Compound; Space group; System; Method; Static permittivity, as AMSET was given it; Polar phonon's effective energy [meV]
orthorhombic ordered Mg0.5Zn0.5S; Pna2_1, no. 33; temperature: 600, bands: hse06, carriers: holes, doping: 19; phonons at Γ and the response to a field (r2SCAN+rVV10); 7.3; 47
zinc-blende GaSb; F-43m; -; phonons at Γ and the response to a field (r2SCAN+rVV10); 16.3; 29